r2SCAN meta-GGA predicts that the (510) surface of MnCo5Pt4 (space group C2/m) has a work function of 4.91 eV. r2SCAN meta-GGA gives the (001) surface of titanium vanadium carbide (TiVC$_2$) (space group I4$_1$/amd, tetragonal) a work function of 4.10 eV. r2SCAN meta-GGA gives the (10-1) surface of LuZrCo2Si2 (space group P21/m) a work function of 3.23 eV. r2SCAN meta-GGA predicts that the (111) surface of ScPd2Sb (space group Fm-3m) has a work function of 4.91 eV. r2SCAN meta-GGA predicts that the (10$\bar{1}$0) surface of Ac-Al compound AcAl$_3$ (space group P6$_3$/mmc, hexagonal) has a work function of 2.56 eV. r2SCAN meta-GGA predicts that marcasite-type ruthenium dinitride (101) has a work function of 3.90 eV. r2SCAN meta-GGA gives the (001) surface of tungsten germanide (W$_5$Ge$_2$) (space group I4/mmm, tetragonal) a work function of 4.55 eV. r2SCAN meta-GGA gives the (0001) surface of rubidium hafnium nitride (RbHf$_5$N$_6$) (space group P6$_3$/mmc, hexagonal) a work function of 2.60 eV. r2SCAN meta-GGA gives the (10$\bar{1}$3) surface of praseodymium palladium antimonide (PrPdSb) (space group P6$_3$/mmc, hexagonal) a work function of 3.00 eV. r2SCAN meta-GGA gives Ta$_6$Ni$_{16}$Ge$_3$As$_4$ (001) (space group I4/mmm, tetragonal) (spin-restricted) a work function of 4.98 eV. r2SCAN meta-GGA gives the (015) surface of Ta-Pt compound TaPt$_2$ (space group Immm, orthorhombic) a work function of 5.01 eV. r2SCAN meta-GGA predicts that the (211) surface of Ni2MnGa (space group Fm-3m) has a work function of 4.27 eV. r2SCAN meta-GGA predicts that the (010) surface of iron aluminum silicide (Fe$_3$Al$_3$Si$_2$) (space group P$\bar{1}$, triclinic) has a work function of 4.72 eV. r2SCAN+rVV10 predicts that the (213) surface of Co-Zn compound CoZn$_3$ (space group I4/mmm, tetragonal) has a work function of 4.45 eV. r2SCAN+D4 predicts that NdSiC$_6$ (0001) (space group P6/mmm, hexagonal) has a work function of 3.24 eV. r2SCAN meta-GGA gives the (110) surface of protactinium tantalum carbide (PaTaC$_2$) (space group Pnma, orthorhombic) a work function of 3.37 eV.